## AgCuFe₂Te₄ (Pm, No. 6)
r²SCAN results
ρ_calc: 5.92 g cm⁻³
energy above the convex hull of competing phases: 64 meV atom⁻¹
cohesion energy: 3.21 eV atom⁻¹

## TlCuHgTe₂ (Pnma, No. 62)
r2SCAN+rVV10 results
ρ_calc: 8.38 g cm⁻³
energy above the convex hull of competing phases: 51 meV atom⁻¹
cohesion energy: 2.60 eV atom⁻¹

## Cs₆PdPt₂ (Cmcm, No. 63)
GGA-PBE results
ρ_calc: 5.75 g cm⁻³
cohesion energy: 2.08 eV atom⁻¹

## Rb2LiCuTe2 (P-4m2)
GGA-PBE results
ρ_calc: 4.40 g cm⁻³
energy above the convex hull of competing phases: 45 meV atom⁻¹
cohesion energy: 2.70 eV atom⁻¹